r2SCAN meta-GGA predicts that Zr6CN3 [C2] has an average bond length from N to its 6 closest atoms of 2.285 Å and an average bond length from C to its 6 closest atoms of 2.289 Å.

DFT (PBEsol) predicts that In5CP2N2 [C2/m] has an average bond length from N to its 6 closest atoms of 2.437 Å and an average bond length from P to its 6 closest atoms of 2.629 Å.

r2SCAN meta-GGA gives In4GaAs3N2 [C2/m] an average bond length from N to its 6 closest atoms of 2.517 Å and an average bond length from As to its 6 closest atoms of 2.764 Å.

r2SCAN meta-GGA gives HfTa4C3N [Cm] an average bond length from N to its 6 closest atoms of 2.230 Å and an average bond length from C to its 6 closest atoms of 2.213 Å.